Calculated properties

Ta3Nb5N8 in P3m1; r2SCAN; density of states within about 0.4 eV of the Fermi energy 0.097 states/eV per atom
cubic Na3PoF in Pm-3m, neutral vacancy on the F sublattice, 40 atoms/cell; LDA (remark: doubtful); total spin magnetic moment of the cell 0.000 μ_B; largest local magnetic moment (spin contribution) 0.000 μ_B
monoclinic In2Ca5 in C2/c, neutral vacancy on the Ca sublattice (13-fold site), 28 atoms/cell; HISS; density of states within about 0.4 eV of the Fermi energy 0.572 states/eV per atom
monoclinic Ga2In3AsSb4 in Cm, (010) surface, 4.4 Å slab; PBEsol+D3(BJ); ionization energy 4.79 eV
ThCl4 in I41/a, (001) surface, 12.8 Å film; PBEsol; E_surf 0.28 J m⁻²
rhombohedral ZnRh3Sr2 in R-3m; r2SCAN; density of states within about 0.4 eV of the Fermi energy 0.828 states/eV per atom
NaBaAgSnSe4 in I-4, (100) surface, 7.4 Å film; r2SCAN; E_surf 0.27 J m⁻²
hexagonal Ti5Ge3 in P6_3/mcm, Ru incorporated on the Ge sublattice, 1 out of 12; PBEsol; ΔE_sub 1.71 eV